Simulation summary

Calculations on a substitutional N impurity at the O site (NO) (site 1 of 3) in monoclinic CaGeHfO$_5$ in C2/c, #15 (1 out of 20) with r²SCAN yield a net spin moment of the cell of 1 μB and a largest spin moment on one atom of 0.710 μB.

With r²SCAN, we obtain for Zn on the B site in B1 F5 Li2 in No. 70 (substituted fraction x = 1/4) a net spin moment of the cell of 1 μB and a largest spin moment on one atom of 0.209 μB.